DFT-HSE06 predicts that the (11-20) surface of SrCuGe [P63/mmc] (4.1 Å film) (remark: doubtful: it includes the strain energy of another functional's geometry) has a specific surface energy of 0.90 J m⁻².